LaOHSe in P4/nmm was studied in DFT (r2SCAN), where its enthalpy of formation equals -2.15 eV atom⁻¹.

Cr2ReOsB2 in Fmm2 was studied in DFT (r2SCAN), where its enthalpy of formation equals -0.25 eV atom⁻¹.

MnFe2TcO6 in R3 was studied in r2SCAN+U, where its enthalpy of formation equals -1.68 eV atom⁻¹.

RbWMo2S3 in P21/m was studied in r2SCAN+rVV10, where its enthalpy of formation equals -0.87 eV atom⁻¹.

Within DFT (r2SCAN), Mo2GeB2 in Cmcm is found to have an enthalpy of formation of -0.28 eV atom⁻¹.

PbMgP2S6 in R3 was studied in r2SCAN+rVV10, where its enthalpy of formation equals -0.68 eV atom⁻¹.

Within DFT (r2SCAN), RbPbLu4Te4 in R-3m is found to have an enthalpy of formation of -1.28 eV atom⁻¹.

Within DFT (r2SCAN), TiVAl6 in P4/mmm is found to have an enthalpy of formation of -0.38 eV atom⁻¹.

Within DFT (r2SCAN), PdSbO4 in I41md is found to have an enthalpy of formation of -1.05 eV atom⁻¹.

IrSeI in F-43m was studied in optB86b-vdW, where its enthalpy of formation equals -0.15 eV atom⁻¹.

MoTc in Pm-3m was studied in DFT (r2SCAN), where its enthalpy of formation equals 0.07 eV atom⁻¹.

Within DFT (PBE), NaCoAs in P4/nmm is found to have an enthalpy of formation of -0.33 eV atom⁻¹.